Calculations on the (010) orthorhombic Ca3SrGe2 surface (space group Pmc21) (thickness t = 9.0 Å) with DFT (PBEsol) yield an ionisation energy of 2.5 eV.